1. Au₁₁CaSi in C2/m: r²SCAN imaginary part of the dielectric constant due to interband transitions at 0.5 eV 105, imaginary part of the dielectric constant due to interband transitions at 0.75 eV 63, imaginary part of the dielectric constant due to interband transitions at 1 eV 41, imaginary part of the dielectric constant due to interband transitions at 1.25 eV 31, imaginary part of the dielectric constant due to interband transitions at 1.5 eV 22, imaginary part of the dielectric constant due to interband transitions at 2 eV 12
2. NbPdTi in P3̄m1: r²SCAN imaginary part of the dielectric constant due to interband transitions at 3 eV 18, imaginary part of the dielectric constant due to interband transitions at 5 eV 9.1
3. ZrCuAu2Zn2 in P-3m1: r²SCAN imaginary part of the dielectric constant due to interband transitions at 3 eV 12, imaginary part of the dielectric constant due to interband transitions at 5 eV 8.8
4. Ga₃NiY₂ in Pmm2: r²SCAN imaginary part of the dielectric constant due to interband transitions at 3 eV 10, imaginary part of the dielectric constant due to interband transitions at 5 eV 11